DFT results

Task: estimate the PET-OMAD-S (machine-learned potential) result for tetragonal NbRhCo$_2$ (space group P4/mmm, #123).
Answer: shear modulus (Hill average) 136.5 GPa, Young's modulus (Hill average) 341.2 GPa, elastic constant C11 363.6 GPa, elastic constant C12 189.2 GPa, elastic constant C13 149.5 GPa and elastic constant C33 346.5 GPa

Q: What does DFT (PBEsol) give for orthorhombic Al$_3$PSb$_2$ (space group Pmm2, #25)?
A: The lowest optical phonon at the zone centre (negative if imaginary) is 50.25 cm⁻¹, the mean lattice thermal conductivity at 300 K is 18.47 W/(m K) and the mean lattice thermal conductivity at 300 K with a single isotope of each element is 18.73 W/(m K).